DFT results

| formula | symmetry | case | functional | softest optical mode frequency at q = 0 (negative if unstable) [cm-1] |
|---|---|---|---|---|
| LuNbO4 | P21 | - | MACE-MPA-0 (machine-learned potential) | 108.7 |
| Al<sub>4</sub>As<sub>3</sub>P | P-43m, cubic | - | SCAN | 106.1 |
| CuAu-I AlGaAs<sub>2</sub> | - | +1% (001) biaxial strain | DFT-LDA | 83.20 |
| GaB3N2P2 | Imm2 | +1.6% biaxial strain in the (010) plane, other dimensions held | GFN1-xTB (tight binding) | -193.0 |